Calculated properties

BEEF-vdW gives Ru₂MoNb₃ (space group No. 123) (biaxial ε∥ = +1%, (001) plane) a mean density of states in a window of roughly ±0.2 eV centred on EF of 0.848 states/eV per atom, an elastic strain energy of 3.434 meV per atom and a mean biaxial stress (tension positive) of 3.732 GPa. LDA predicts that Ni₃Pd₂Fe₂ (space group No. 12) has a mean density of states in a window of roughly ±0.2 eV centred on EF of 1.014 states/eV per atom, a spin polarization P close to the Fermi level of -65.00 % and a largest local spin magnetic moment μ_spin of 2.722 Bohr magnetons. r²SCAN predicts that Co₂Ta₂Hf₃ (space group No. 12) (pressure: 8 GPa) has a mean density of states in a window of roughly ±0.2 eV centred on EF of 0.725 states/eV per atom. GAM gives Sn₂CuBa (space group No. 63) a mean density of states in a window of roughly ±0.2 eV centred on EF of 0.466 states/eV per atom. HSE06 predicts that BiY₂O₂ (space group No. 139) (pressure: 2.5 GPa) has a mean density of states in a window of roughly ±0.2 eV centred on EF of 0.099 states/eV per atom. TM gives Ga₄Se₃S₂ (space group No. 12) a mean density of states in a window of roughly ±0.2 eV centred on EF of 0.198 states/eV per atom. r²SCAN predicts that Fe₅Ge (space group No. 164) (biaxial ε∥ = +0.5%, (11-20) plane) has a mean density of states in a window of roughly ±0.2 eV centred on EF of 0.635 states/eV per atom, a spin polarization P close to the Fermi level of -41.91 % and a largest local spin magnetic moment μ_spin of 2.622 Bohr magnetons. r²SCAN predicts that Cd₃Hf₅ (space group No. 123) has a mean density of states in a window of roughly ±0.2 eV centred on EF of 0.602 states/eV per atom. HSEsol gives Hf6Sn2As (space group P-62m) a mean density of states in a window of roughly ±0.2 eV centred on EF of 0.269 states/eV per atom. r²SCAN gives CrCoPt2 (space group P4/mmm) (+1.5% biaxial strain in the (001) plane) a mean density of states in a window of roughly ±0.2 eV centred on EF of 1.105 states/eV per atom, a spin polarization P close to the Fermi level of -22.99 % and a largest local spin magnetic moment μ_spin of 3.063 Bohr magnetons. LAK predicts that LaCu3P2 (space group P-3m1) has a mean density of states in a window of roughly ±0.2 eV centred on EF of 0.062 states/eV per atom. r²SCAN predicts that A15 SnV₃ has a mean density of states in a window of roughly ±0.2 eV centred on EF of 1.433 states/eV per atom. GAM gives ReF₆ (space group No. 148) a mean density of states in a window of roughly ±0.2 eV centred on EF of 1.025 states/eV per atom, a spin polarization P close to the Fermi level of 100 % and a largest local spin magnetic moment μ_spin of 0.794 Bohr magnetons. HSE06 gives L21 FeCo₂Si a mean density of states in a window of roughly ±0.2 eV centred on EF of 0.115 states/eV per atom, a spin polarization P close to the Fermi level of 100 %, a VRH shear modulus G of 127.5 GPa, an isotropic Young's modulus in the Voigt–Reuss–Hill (VRH) scheme of 320.1 GPa, an elastic constant C11 of 341.9 GPa and an elastic constant C12 of 156.7 GPa. r²SCAN+D3(BJ) predicts that Ag₂W₂NbTa₃ (space group No. 25) (pressure: 3 GPa) has a mean density of states in a window of roughly ±0.2 eV centred on EF of 0.785 states/eV per atom. GW (G0W0@PBE) gives CsCl-type InRh a mean density of states in a window of roughly ±0.2 eV centred on EF of 0.622 states/eV per atom and a Fermi-surface average of vF of 3.669 10⁵ m/s. r²SCAN+rVV10 gives CuNiY (space group No. 51) ((100) in-plane biaxial strain of +2%, no out-of-plane cell relaxation) a mean density of states in a window of roughly ±0.2 eV centred on EF of 0.620 states/eV per atom, an elastic strain energy of 8.642 meV per atom and a mean biaxial stress (tension positive) of 3.759 GPa. r²SCAN+SOC gives SnTaSSe₃ (space group No. 156) a mean density of states in a window of roughly ±0.2 eV centred on EF of 0.366 states/eV per atom. PBEsol predicts that Rh₇Au (space group No. 225) has a mean density of states in a window of roughly ±0.2 eV centred on EF of 1.618 states/eV per atom, a VRH shear modulus G of 136.6 GPa, an isotropic Young's modulus in the Voigt–Reuss–Hill (VRH) scheme of 351.7 GPa, an elastic constant C11 of 410.4 GPa, an elastic constant C12 of 209.1 GPa and an elastic constant C44 of 167.5 GPa. SCAN predicts that Ru₃Mo (space group No. 25) (+2% [010] uniaxial strain, lateral dimensions fixed) has a mean density of states in a window of roughly ±0.2 eV centred on EF of 0.891 states/eV per atom and a Fermi-surface average of vF of 4.636 10⁵ m/s. r²SCAN gives CrTe2 (space group Pnnm) (remark: not the ground state) a mean density of states in a window of roughly ±0.2 eV centred on EF of 0.482 states/eV per atom and a largest local spin magnetic moment μ_spin of 2.595 Bohr magnetons. HSE06 gives In5AgCu (space group I4mm) a mean density of states in a window of roughly ±0.2 eV centred on EF of 0.377 states/eV per atom. r²SCAN+rVV10 predicts that GeSe (space group No. 51) has a mean density of states in a window of roughly ±0.2 eV centred on EF of 0.082 states/eV per atom. r²SCAN predicts that SrNiCuSi (space group P63mc) (+1.6% uniaxial strain along [11-20], other dimensions held) has a mean density of states in a window of roughly ±0.2 eV centred on EF of 0.420 states/eV per atom, an elastic strain energy of 2.427 meV per atom and a σ_uniaxial (tensile > 0) of 2.735 GPa.